{"compound": "bixbyite Y2O3", "system": "H–Al complex (H_i–Al_Y), charge +2, spin 1/2, on the Y site with 6 O at a mean 2.28 Å, about C1 symmetry, nucleus: Y with 6 O at 2.19 to 2.41 Å, 2.32 Å from the atom with the most spin", "method": "HSE06", "remark": "the isotropic part lacks core polarization", "smallest-magnitude principal value of the ⁸⁹Y hyperfine tensor [MHz]": 5.00, "⁸⁹Y HFC principal value (middle in magnitude) [MHz]": 5.42, "⁸⁹Y HFC principal value (largest in magnitude) [MHz]": 5.87}
{"compound": "o-HfO2", "space_group": "No. 29", "system": "Y–Sr complex (YHf–SrHf), charge 0, spin 1/2, about C1 symmetry, nucleus: Y with 8 O at 2.10 to 2.53 Å, part of the defect, 4.34 Å from the atom with the most spin", "method": "HSE06", "remark": "a lower, rearranged state exists; the electron may be partly the host's own; the isotropic part lacks core polarization", "smallest-magnitude principal value of the ⁸⁹Y hyperfine tensor [MHz]": -0.04, "⁸⁹Y HFC principal value (middle in magnitude) [MHz]": -0.06, "⁸⁹Y HFC principal value (largest in magnitude) [MHz]": -0.99}
{"compound": "HfSiO4", "space_group": "No. 141", "system": "H–Y complex (H_i–Y_Hf), charge -1, spin 1/2, about C1 symmetry, nucleus: Y with 8 O at 2.22 to 2.41 Å and 1 H at 2.71 Å, part of the defect, 2.71 Å from the atom with the most spin", "method": "HSE06", "remark": "this charge is never the stable one; the isotropic part lacks core polarization", "smallest-magnitude principal value of the ⁸⁹Y hyperfine tensor [MHz]": 2.52, "⁸⁹Y HFC principal value (middle in magnitude) [MHz]": 2.57, "⁸⁹Y HFC principal value (largest in magnitude) [MHz]": 2.63}